With transition-state theory on rev-vdW-DF2//r²SCAN+rVV10, we obtain for tricarbonyl(trimethylenemethane)ruthenium adsorbed on a full inhibitor layer of aniline (bound by aniline → C6H6N* + ½ H2; 2.7 per nm²), less one molecule per cell, on bare W(110) (1.48 nm² cell) (remark: not checked against measurements; with estimated vibrations) a Arrhenius activation energy of molecular desorption (250 °C) of 2.91 eV, a log10 of the rate constant of molecular desorption in s⁻¹ (150 °C) of -14.4, a log10 of the rate constant of molecular desorption in s⁻¹ (250 °C) of -7.8 and a log10 of the rate constant of molecular desorption in s⁻¹ (350 °C) of -3.3.

With ωB97M-V//r²SCAN+rVV10, we obtain for the reaction O-H* + SiMe2(C2H4CF3)(NMe2) → O-SiMe2(C2H4CF3)* + HNMe2 (SiMe2(C2H4CF3)(NMe2) = (dimethylamino)dimethyl(3,3,3-trifluoropropyl)silane) on amorphous HfO2 surface bearing 6.7 OH groups per nm² (1.19 nm² supercell) (remark: r2SCAN+rVV10 missed its lab check on barriers; a higher saddle may lie on the way; one patch of a glass that a learned potential made) an activation barrier (from the adsorbed state) of 1.01 eV and a transition-state energy (relative to the separated reactants) of -0.50 eV.